We ran DFT-r2SCAN on an O atom (bonded to 1 Ga and 3 Zn; 3.73 Å from the defect) at an O vacancy holding two H (charge +2; as one H on metal and a hydroxyl; the missing O was bonded to 2 Ga and 1 Zn; nearest metals Ga at 1.8 Å, Ga at 1.9 Å, Zn at 2.6 Å, Ga at 2.9 Å and Ga at 3.7 Å) in amorphous oxide with a metal composition of In:Ga:Zn = 1:4:1 (remark: such values missed their lab check; a learned potential made the glass) and found that its ¹⁷O quadrupolar coupling constant C_Q is 2.28 MHz and its EFG asymmetry parameter η is 0.78. We ran DFT-r2SCAN on heavily doped InSb (F-43m) with 3.12% substitution of Sb by C ([C] = 4.5×10²⁰ cm⁻³) (neutral dopants in a periodic supercell, lattice constants fixed at the undoped r2SCAN+rVV10 values, without SOC) (remark: not checked against measurements) and found that its E<sub>VBM</sub> − E<sub>F</sub> (pristine host, rigid bands, equal hole concentration) is 0.200 eV and its DOS(E<sub>F</sub>) of the pristine host under equivalent rigid-band hole doping is 3.6e+21 per eV per cm³. When the gas-phase ion-pair formation e⁻ + Si(OMe)3(dmae) → Si(OMe)2(dmae)⁺ + OCH3⁻ + e⁻ (dmae: 2-dimethylaminoethoxo) is calculated with PBE0-D3(BJ)//ωB97X-D3(BJ) (remark: not checked against measurements), the thermochemical onset at 0 K is 7.40 eV. When a C atom (in C8H13Pt; bonded to H, 2 C and Pt; one of 4 alike) of reacted Pt(MeCp)Me3 (split into C8H13Pt (on Ge) and CH3 (on Ge)) on bare (100)-oriented germanium surface with asymmetric dimers in a primitive (2×2) pattern (at a coverage of 0.78/nm²) is calculated with r²SCAN on r²SCAN+rVV10 geometries (remark: other products may be lower), the Q<sub>Bader</sub> of C (ground state) is -0.03 e, the Bader charge of C with the core hole (hole charge included) is -1.22 e, the extra electrons in the adsorbate's Bader volumes with the core hole relative to the ground state (overestimate of charge transfer) is 0.35 and the spread of the C 1s initial-state shifts across like atoms (highest minus lowest) is 0.25 eV. We ran DFT-HSE06 on Ta in an interstitial position (Ta<sub>i</sub>) in monoclinic ZrO<sub>2</sub> (space group P2<sub>1</sub>/c) (remark: a lower state may be missing; this method missed its lab check) and found that its lower end of the stable charge-state range is -1 e. We ran HSE06 + one-dimensional multiphonon theory on a N–vacancy defect pair (N<sub>O</sub>–V<sub>In</sub>) in bixbyite In<sub>2</sub>O<sub>3</sub> (In site, CN = 6 (O), d<sub>avg</sub> = 2.19 Å, M = 1 μB (q = +1), 2 μB (q = 0), metastable at q = +1) (remark: one charge is never the lowest (negative U); other routes probably dominate; such values missed their lab check badly, and real capture can be far faster) and found that its electron trapping cross-section at room temperature, direct multiphonon mechanism, trap charge +1 before capture is 3.9e-17 cm², its electron trapping cross-section at 150 K, direct multiphonon mechanism, trap charge +1 before capture is 8.1e-18 cm², its electron trapping cross-section at 450 K, direct multiphonon mechanism, trap charge +1 before capture is 6.8e-17 cm², its nonradiative electron capture coefficient at room temperature, direct multiphonon emission, for a center initially in charge state +1 is 9.7e-10 cm³/s and its thermal activation energy of σ<sub>n</sub> near 300 K, electron capture at q = +1 is 0.05 eV. When the aqueous cleavage of the Si-Ge bond of Si(GeH3)(OH)F-GeH3 (a cluster model of SiGe) by HF2⁻ (3 further explicit waters, etchant at 1 mol/L, associative path) is calculated with PBE0-D3(BJ)/SMD//B3LYP-D4 (remark: this method missed its lab check), the Gibbs free energy of the reactant complex relative to the separated reactants at 25 °C is 15.5 kJ mol⁻¹, the activation free energy from the separated reactants to the first transition state (Si–F bond formation) at 25 °C is 31.9 kJ mol⁻¹, the ΔG of the first intermediate (adduct) vs. separated reactants at 25 °C is 12.7 kJ mol⁻¹, the free energy of intermediate 2, with the bond cleaved and a new group on the centre, relative to the isolated reactants at 25 °C is 29.4 kJ mol⁻¹, the relative Gibbs energy of the third transition state (hydrogen transfer, 25 °C, separated reactants = 0) is 28.6 kJ mol⁻¹ and the Gibbs free energy of the product complex relative to the separated reactants at 25 °C is -87.1 kJ mol⁻¹. We ran r²SCAN+rVV10 on a neutral As atom on N's site in clean AlN(10-10) (1.23 nm² cell) (remark: this method missed its lab check) and found that its E<sub>seg</sub>(6→surface), negative = favourable is -4.02 eV, its subsurface segregation energy from layer 6 to layer 2, negative if favored is -1.44 eV and its segregation energy to the 4th atomic layer from the 6th (negative = energetically favored) is -0.11 eV. We ran LAK on r²SCAN geometries on an O atom (bonded to 1 In and 2 Ga; to 2 In and 2 Ga without the defect; 3.30 Å from the defect) at an O vacancy (charge 0; the missing O was bonded to 1 In and 2 Ga; nearest metals Ga at 1.4 Å, Ga at 1.5 Å, In at 3.3 Å, In at 3.4 Å and Ga at 3.5 Å) in amorphous oxide with a metal composition of In:Ga:Zn = 1:2:1 (remark: such values missed their lab check; a learned potential made the glass; includes a lasting rearrangement of the glass) and found that its ¹⁷O quadrupolar coupling constant C_Q is 4.75 MHz. When HBr adsorbed on the bare (10-10) facet of Ru (coverage 1.09 per nm², reacted: split into Br (on Ru) and H (on Ru), 1 Br-H bond opened) is calculated with rev-vdW-DF2 (remark: the same calculation in r2SCAN+rVV10 missed its lab check; other products may be lower), the reactive adsorption energy E<sub>ads</sub> vs. gas-phase adsorbate (more negative = stronger binding) is -2.63 eV. When Cd-site Re (Re<sub>Cd</sub>) in sphalerite-type CdTe (total magnetic moment 0 μB for q = +1 and 1 μB for q = 0, metastable configuration at q = 0) is calculated with DD-r²SCAN (remark: a lower electronic state was found), the generalized coordinate change ΔQ, charge states +1/0 is 4.50 amu^½ Å and the maximum displacement of any atom between the q = +1 and q = 0 geometries is 0.19 Å. When the reaction Hf(N(CH3)2)3Cp(g) + 6 SiH2Cl2(g) → HfSi(s) + 2 SiHCl3(g) + 3 SiCl2(g) + 4 C2H4(g) + 3 HCN(g) + 7 H2(g) is calculated with r²SCAN+rVV10//rev-vdW-DF2 (remark: this method missed its lab check, putting depositions too far uphill), the electronic energy change of the reaction, ΔE is 14.07 eV, the reaction free energy at 200 °C with each gas at 1 bar is 4.78 eV, the reaction free energy at 300 °C with each gas at 1 bar is 3.11 eV and the reaction free energy at 400 °C with each gas at 1 bar is 1.43 eV. When the reaction O-Zr(NMe2)3* + O → O-Zr(NMe2)2(NMeCH2)* + OH (hydrogen abstraction by a radical; following O-H* + Zr(NMe2)4 → O-Zr(NMe2)3* + HNMe2; the grafted Zr is bonded to one O and one OH of the surface) on α-cristobalite SiO2(101) with 4.9 single silanols per nm² (1.63 nm² cell) is calculated with ωB97M-V//r²SCAN+rVV10 (remark: not checked against measurements; the starting surface has a lower form), the reaction energy at the most stable site found, from separated reactants to separated products is -0.63 eV. We ran r²SCAN+rVV10 on r²SCAN geometries on Ti_i in amorphous SiO<sub>2</sub> (lowest-energy site per supercell, averaged over supercells) (remark: not checked against measurements; a learned potential made the glass) and found that its charge-state transition level (3+/2+) referenced to the VBM is 1.14 eV, its charge-state transition level (2+/+) referenced to the VBM is 2.31 eV and its charge-state transition level (+/0) referenced to the VBM is 3.94 eV. When gaseous TiH3Cl (name: chlorotrihydridotitanium) is calculated with binary-encounter-Bethe (BEB) theory on G0W0 levels//ωB97X-D3(BJ) (remark: not checked against measurements), the total ionisation cross section σ<sub>ion</sub> for 100 eV electrons is 8.17 Å², the total ionisation cross section σ<sub>ion</sub> for 200 eV electrons is 6.41 Å², the total ionisation cross section σ<sub>ion</sub> for 500 eV electrons is 3.74 Å² and the total ionisation cross section σ<sub>ion</sub> for 1000 eV electrons is 2.26 Å². When F on O's site in alpha-quartz GeO2 (space group P3121) (net spin 0 μB at charge +1 and 1 μB at charge 0) is calculated with DFT-HSE06 (remark: one charge is never the lowest (negative U); one vibration describes it poorly; such barriers missed their lab check, and real ones can be far lower), the classical barrier to hole trapping by the defect in charge state 0, from configuration-coordinate curves is 1.14 eV. We ran ωB97M-V//ωB97X-D3(BJ) on the gas-phase ion-pair formation e⁻ + TeMe(OtBu) → Te(OtBu)⁺ + CH3⁻ + e⁻ (remark: not checked against measurements) and found that its thermochemical onset at 0 K is 10.13 eV. We ran HSE06 on r²SCAN geometries on an In atom (neighbours O at 2.05, 2.05, 2.10 and 2.17 Å; nearest metal Ga at 3.22 Å; 2.55 Å from the defect) at an O vacancy (charge +2; the missing O was bonded to 3 In and 1 Zn; nearest metals Zn at 2.4 Å, In at 2.4 Å, In at 2.5 Å, In at 2.7 Å and In at 2.9 Å) in amorphous oxide with a metal composition of In:Ga:Zn = 1:3:6 (remark: such values missed their lab check, which had only other elements; a learned potential made the glass; includes a lasting rearrangement of the glass) and found that its C_Q(¹¹⁵In) is -251 MHz and its EFG asymmetry parameter η is 0.80. We ran harmonic transition-state theory on r²SCAN+rVV10//rev-vdW-DF2 on cleavage of HCN* into CN* and H* on Ir(111) with 6.8 CN per nm² preadsorbed (1.03 nm² of surface per periodic cell) (remark: the same calculation in rev-vdW-DF2 missed its lab check on clean surfaces' barriers; the layer rearranges into a higher form than its reference, and a lower one may exist; the barrier may be too high, as the path starts above the reactants' lowest state; the search may have missed a lower arrangement of the layer) and found that its common logarithm of the rate constant of the back reaction in s⁻¹ per site, at 300 °C and unit coverages is 7.4. We ran r²SCAN+rVV10 on a free-standing (001) film of 10 cation layers cut from rutile (P42/mnm) SnO2 (with 1 HF taken up on each face per 23 Å² cell) (remark: not checked against measurements; sensitive to the arrangement of H) and found that its bond length averaged over cation layer 7 counting inward from the surface with the higher vacuum level E<sub>vac</sub> is 2.061 Å, its bond length averaged over cation layer 8 counting inward from the surface with the higher vacuum level E<sub>vac</sub> is 2.060 Å, its bond length averaged over cation layer 9 counting inward from the surface with the higher vacuum level E<sub>vac</sub> is 2.057 Å and its bond length averaged over cation layer 10 counting inward from the surface with the higher vacuum level E<sub>vac</sub> is 1.992 Å. When a free-standing 0.93 nm thick (010) film of RhSi (space group Pnma) (6 atomic layers) is calculated with DFT-r2SCAN (remark: this method missed its lab check on elements' work functions), the work function is 4.83 eV. We ran r²SCAN+rVV10 on one H2 molecule in amorphous ZnSnO3 (at one cell's bottleneck, centred 1.66 Å from the nearest atom of the undisturbed glass, closest contact H to O 1.68 Å) (remark: not checked against measurements; a learned potential made the glass; for the intact gas, which may also react with the glass; the gas reacts beyond the saddle; the energy may include a settling of the glass; a lower path may be missing; a lower site may be missing) and found that its diffusion barrier (highest point on the lowest-barrier path through the glass, relative to the lowest-energy site) is 1.47 eV. We ran DFT (LDA) on layered hexagonal (held flat) GaN with Sb on 16.7% of the cation sites (stress-free, one quasi-random Ga40Sb8N48 cell) (remark: not checked against measurements) and found that its energy relative to the wurtzite phase is 389.2 meV per formula unit. When an Al–Al defect pair (Al<sub>Hf</sub>–Al<sub>Hf</sub>) in baddeleyite-type HfO<sub>2</sub> (total magnetic moment 1 μB for q = -1 and 0 μB for q = -2, metastable configuration at q = -2) is calculated with HISS (remark: one charge is never the lowest (negative U); the host also self-traps holes; such values missed their lab check), the vertical optical emission energy, defect to valence band, charge -2 before capture is 0.32 eV and the vertical absorption energy for exciting a valence band electron to the defect at charge -1 is 3.96 eV. We ran DFT-r2SCAN on migration of the P interstitial in titanium carbide TiC (space group Fm-3m) (P substituting for C and displacing it when at rest, top saddle along the 3D diffusion path, P bonded to 2 C and 1 Ti, host Ti shifted off ideal lattice positions) and found that its lower P vibrational frequency ħω normal to the jump path in a rigid host lattice is 78 meV and its energy ħω of the higher of the two P modes transverse to the diffusion path (frozen lattice) is 82 meV. When SiH3N(CH3)2 adsorbed on Si-terminated NiSi2(111) precovered with 1.7 PF3 per nm² (1.15 nm² cell) is calculated with rev-vdW-DF2 (remark: an adsorbed state may be short-lived), the sum of net atomic Bader charges over the adsorbate is -0.02 e, the adsorption-induced work function shift Δφ is -0.23 eV and the highest adsorbate normal-mode frequency (harmonic approximation) is 3057 cm-1. When the band of the antisymmetric deformation of GeH3 bonded to Si (mixed with the antisymmetric deformation of GeH3 bonded to Ge; 2 modes per cell) at the reacting site after the step Ge2H6(g) → GeH3* + GeH3* (at the two atoms of one dimer (bare Si and bare Ge)) on otherwise H-passivated Si(001)-(2×1) surface (cell covering 2.4 square nanometres) is calculated with DFT-PBEsol (remark: not checked against measurements; the product may have lower forms), the IR band intensity per simulation cell (electric field along the surface normal) is 2.0 km/mol. When an ordered monolayer of the phosphonic acid C10H6F17O3P (R-PO(OH)2 → RPO3H* + H*, R = 1H,1H,2H,2H-perfluorodecyl, H* on a surface anion) on bare tetragonal SrTiO3(001), SrO-ended (packing density 2.2 molecules/nm², 2 per supercell) is calculated with optB88-vdW on rev-vdW-DF2 geometries (remark: not checked against measurements; protons moved, so the layer isn't quite the equation's product; includes a rearrangement of the surface), the energy change per molecule on reaction of the gas with the uncoated surface (negative if energy is released) is -4.62 eV. We ran PBEsol + spin-orbit coupling + Landauer transport on Si at the Σ9 (114)[1-10] symmetric tilt grain boundary in bcc W (substitutional at W site, 2.35 solute atoms/nm²) (remark: the same calculation in r2SCAN missed its lab check on pure metals' clean boundaries; may not be converged; the boundary changed form in its last relaxation) and found that its solute contribution to the specific grain boundary resistance is 0.090 fΩ m², its area-specific resistance is 1.68 fΩ m², its 1 − T̄ (T̄ = mean electron transmission probability) is 57.6 % and its G/A (Landauer) is 0.3421 ×10¹⁵ S/m². We ran PBEsol ΔSCF on r²SCAN+rVV10 geometries on an S atom (bonded to 2 H, and to Ta of the surface) of intact adsorbed H2S on clean, distorted cubic TaN(100) surface (at a coverage of 0.65/nm²) (remark: not checked against measurements; the thin slab distorts; the surface is metastable, as it has a lower form; the slab is probably too thin, so it may be 0.4 eV off; at best metastable, as a reacted form is lower) and found that its S 2p3/2 BE shift from S with 2 bonded H neighbors in H<sub>2</sub>S vapor (WF of the adsorbate-free surface added) is -2.31 eV. We ran PBEsol on HSE06 geometries on N on P's site next to Si on Ga's site in zinc-blende GaP (space group F-43m) (charge 0, spin 1/2, about Cs symmetry, nucleus: P with 4 Ga at 2.36 to 2.38 Å, 6.13 Å from the atom with the most spin, mean of 2 alike) (remark: probably depends on the cell's size) and found that its net unpaired spin inside the atomic Voronoi polyhedron is 0.014 electrons. When the metal atom (of those within 4 Å) whose 1s level changes most at an O vacancy (charge +2) in amorphous oxide with a metal composition of In:Ga:Zn = 10:1:1 is calculated with HSE06 ΔSCF on r²SCAN geometries (remark: not checked against measurements; a learned potential made the glass; some sites aren't minima in HSE06; some sites include a lasting rearrangement of the glass), the 1σ scatter in ΔE<sub>B</sub>(In 3d) over 26 sites where the atom is In is 0.31 eV and the 1σ scatter in ΔE<sub>B</sub>(Zn 2p) over 5 sites where the atom is Zn is 0.27 eV.